At the DFT (PBEsol) level, a chromium atom occupying a molybdenum lattice site (site 4 of 5) in ordered W0.375Mo0.625 (#25) (10% Cr) shows a DOS near E_F (about ±0.4 eV) of 0.576 states/eV per atom. According to hybrid DFT (HSE06), a sulfur atom occupying a tellurium lattice site (site 3 of 3) in zirconium telluride (Zr5Te6) (#164) (1 in 18) has a DOS near E_F (about ±0.4 eV) of 0.390 states/eV per atom. According to DFT (r2SCAN), TiNb2Ru4Al (R-3m) has a DOS near E_F (about ±0.4 eV) of 0.516 states/eV per atom. At the r²SCAN+D3(BJ) level, a chlorine atom occupying an oxygen lattice site in hafnium oxide (Hf2O) (#58) (1 in 8) shows a DOS near E_F (about ±0.4 eV) of 0.319 states/eV per atom.